Simulation summary

According to r²SCAN, Ba(BrO3)2·H2O (C2/c, monoclinic) has a G of 13 GPa and an E-modulus of 35 GPa.
At the r²SCAN level, the (130) surface of W2N3 (Cm) shows a surface energy σ of 2.57 J m-2.